First-principles data

| Compound | Space group | Case | Theory | Mean distance to the nearest neighbour [Å] | Mean distance from the Y site to its 4 nearest neighbours [Å] |
|---|---|---|---|---|---|
| YTeSe₂O | P4/nmm | using the LaTeSe₂O cell parameters | r²SCAN | 2.544 | 2.319 |